CoNiSi4 in P4/mmm was studied in DFT-r2SCAN, where its density of states within about 0.4 eV of the Fermi level equals 0.167 states/eV per atom and its energy relative to the R-3m order equals -3.789 meV/atom.
BiSb3SeTe5 in #160 was studied in PBE+D4 (remark: doubtful: it includes the strain energy of another functional's geometry), where its energy of formation equals -0.18 eV per atom.
Within DFT-PBEsol, PbSi5N8 in Pm (on the lattice of GeSi5N8) is found to have a calculated smallest direct gap of 1.732 eV.
Within rev-vdW-DF2, Ge2O3H2 in #148 (+1.5% shear deformation between [11-20] and [1-100]) is found to have a mean electron mass of 1.05 electron masses.